1. Sr2P2S6 (space group P21/c, No. 14): r2SCAN+rVV10 density 3.02 g cm⁻³, energy above the lowest-energy combination of other phases -75 meV atom⁻¹, cohesion energy 4.29 eV atom⁻¹
2. Li2Mg11Cd4Ge2Te18 (space group C222): DFT-r2SCAN density 4.23 g cm⁻³, energy above the lowest-energy combination of other phases 54 meV atom⁻¹, cohesion energy 2.83 eV atom⁻¹
3. SmAl4C3N (space group Cm): DFT-r2SCAN density 4.65 g cm⁻³, energy above the lowest-energy combination of other phases 42 meV atom⁻¹
4. K2BaSiTe4 (space group P-421c, No. 114): DFT-r2SCAN density 4.21 g cm⁻³, energy above the lowest-energy combination of other phases 23 meV atom⁻¹, cohesion energy 3.30 eV atom⁻¹